Computed values

With HISS, we obtain for interstitial O in amorphous InGaZnO4 (at a site where it rests at charge 0 as a peroxide ion, with O bonded to Ga at 1.95 Å, In at 2.29 Å, and O bonded to Ga at 1.90 Å, Zn at 1.97 Å) (remark: a learned potential made the glass; not checked against measurements, and a related check on crystals missed; a single hole may be bound too weakly; one site in one model) a (0/1−) defect level below the bottom of the conduction band of 0.70 eV, a (1−/2−) defect level below the bottom of the conduction band of 1.99 eV, an acceptor ionization energy (0/1−) of 2.73 eV and a (1−/2−) defect level above the top of the valence band of 1.44 eV.